DFT results

Tricarbonyl(trimethylenemethane)ruthenium adsorbed on a full inhibitor layer of butylamine (bound by BuNH2 → C4H10N* + ½ H2; 2.5 per nm²), less one molecule per cell, on clean (0001) surface of ruthenium (1.57 nm² cell) was studied in r2SCAN+rVV10, where its shortest distance from the molecule's Ru to the surface's Ru equals 2.60 Å.